| crystal | space group | system | experimental value | functional | remark | result |
|---|---|---|---|---|---|---|
| montebrasite (LiHAlPO5) | - | aluminum-site lead (Pb_Al) (site 1 of 2), substituted fraction x = 1/4 | - | GW (G0W0@r2SCAN) | - | calculated widest gap near the Fermi level 3.857 eV; calculated gap between filled and empty levels 2.231 eV |
| RuI3 | - | Pt substituting for Ru in a sheet, 1 in 8 | - | HSE06 | doubtful: the cell isn't fully relaxed | calculated widest gap near the Fermi level 0.777 eV; calculated gap between filled and empty levels 0.176 eV |
| ordered MgSe0.5Te0.5 | R-3m, No. 166 | - | - | PBEsol+D3 | - | calculated widest gap near the Fermi level 0.494 eV; calculated gap between filled and empty levels 0.494 eV |
| Ag2 B1 S4 Sb1 | Pmn2_1, No. 31 | - | - | r2SCAN50 | - | calculated widest gap near the Fermi level 4.045 eV; calculated gap between filled and empty levels 4.045 eV |
| ordered Hf0.5Ti0.5SSe | P3m1, No. 156 | sulfur-site arsenic (As_S) (site 2 of 4), substituted fraction x = 1/12 | - | HSE06+D3(BJ) | - | calculated widest gap near the Fermi level 0.281 eV; calculated gap between filled and empty levels 0.000 eV |
| rhombohedral perovskite BiAlO3 | - | bismuth-site phosphorus (P_Bi), substituted fraction x = 1/8 | - | PBEsol | - | calculated widest gap near the Fermi level 2.699 eV; calculated gap between filled and empty levels 2.699 eV |
| Ge8SSe2Te5 | P1 | Bi substituting for Te (site 1 of 5), 1 in 10 | - | HSE06 | doubtful: the cells may differ in a second way, such as a distortion that only some of them made, so their differences needn't come from the stated change | calculated widest gap near the Fermi level 0.375 eV |
| 6H-zinc(II) sulfide | P6_3mc, No. 186 | - | band gap = 3.84 eV (6H) | LDA | - | calculated widest gap near the Fermi level 1.879 eV; calculated gap between filled and empty levels 1.879 eV |
| C2 Si1 Ti1 | R3m, No. 160 | titanium-site hafnium (Hf_Ti) (site 2 of 2), substituted fraction x = 1/8 | - | HSE06 | - | calculated widest gap near the Fermi level 1.730 eV; calculated gap between filled and empty levels 1.730 eV |
| H3 K1 O2 | P2_1/c, No. 14 | - | - | HSE06 | - | calculated widest gap near the Fermi level 6.066 eV; calculated gap between filled and empty levels 6.066 eV |
| silver bichromate (Ag2Cr2O7) | P-1, No. 2 | silver-site magnesium (Mg_Ag) (5-fold site), substituted fraction x = 1/8 | - | DD-r2SCANH | doubtful | calculated widest gap near the Fermi level 1.709 eV |
| zirconium trisulphide (ZrS3) | P2_1/m, No. 11 | zirconium-site lanthanum (La_Zr), substituted fraction x = 1/8 | undoped ZrS3 (monoclinic, P21/m): optical gap = 2.17 eV (single crystal, optical transmission) | DD-RSH-CAM | - | calculated widest gap near the Fermi level 1.576 eV; net spin moment of the cell 1 μB; largest spin moment on one atom 0.086 μB |